According to r2SCAN, Al2B6N5P3 (space group P3m1) has a cell parameter a of 2.953 angstrom, a lattice constant c of 19.71 angstrom, a D_calc of 3.143 g cm⁻³, an average nearest-neighbor distance of 1.709 angstrom, a shortest center-to-vertex distance in the N coordination polyhedron of 1.555 angstrom and a maximum distance from N to its first-shell neighbors of 1.877 angstrom.
According to PET-OMAD-S (machine-learned potential), LaYGaIn (space group F-43m) has a Hill-averaged shear modulus G_H of 15.99 GPa, a Hill-averaged Young's modulus of 43.99 GPa, an elastic stiffness c11 of 64.33 GPa, an elastic stiffness c12 of 56.30 GPa, an elastic stiffness c44 of 36.27 GPa and a Poisson's ratio (Hill) of 0.376.
At the r2SCAN level, Pb3HgSe3Te (space group R3m) (remark: without LO-TO splitting) shows a highest-frequency Γ mode without LO–TO splitting of 141 cm⁻¹.
At the PBEsol level, MgTiN2 (space group R-3m) (in the unit cell of MgZrN2) shows a calculated VBM–CBM gap of 0.56 eV.